DFT results

Within transition-state theory on optB88-vdW//r²SCAN+rVV10 (no better than guessing on published processes), the initial uptake of bis(ethylcyclopentadienyl)ruthenium after the inhibitor acetylacetone (enol) (100 Pa; a layer with a one-molecule gap in each cell wherever it stays) on clean Ru(0001) versus NH2/NH3-terminated AlN(0001) (3:1 ratio, all topmost Al atoms capped) (gas-phase precursor at a pressure of 10 Pa) (remark: r2SCAN+rVV10 missed its lab check on sticking probabilities; first steps on ideal surfaces, not a film's selectivity; this approach missed its lab check on selectivity; uptake on AlN may be too low; uptake on Ru(0001) may be too high) is found to have an orders of magnitude by which uptake on Ru(0001) is faster than on AlN at 150 °C of 32.3, an orders of magnitude by which uptake on Ru(0001) is faster than on AlN at 250 °C of 26.4 and an orders of magnitude by which uptake on Ru(0001) is faster than on AlN at 350 °C of 22.1.